Calculated properties

At the r2SCAN+rVV10 level, Fm-3m BaO(100) on F-43m AlP(100) shows a work of separation per unit area of 1.66 J/m², a shortest nearest-neighbour distance across the interface of 1.78 Å and a potential step due to the interface dipole of -3.72 eV.
According to r2SCAN+rVV10 with HSE06 band edges, pyroxene-type BiGaO3(010) on an orthorhombic Si2N2O(110) substrate, lattice match 2 has a band offset VBM(BiGaO3) − VBM(Si2N2O) of 0.00453 eV and a band offset CBM(BiGaO3) − CBM(Si2N2O) of -3.71 eV.